| Compound | Space group | Method | Average bond length from Sn to its 9 closest atoms [Å] | Average bond length from Ga to its 9 closest atoms [Å] |
|---|---|---|---|---|
| Sr4Mg4Ga3Sn | Pm, #6 | r2SCAN | 3.242 | 3.189 |